1. AlBNP (space group C2/m), on the lattice of GaBNP: r²SCAN+rVV10 me* 0.47 m0
2. VSeS (space group Pm), spins ferromagnetic: rev-vdW-DF2 magnetic moment per atom 0.1 Bohr magnetons per atom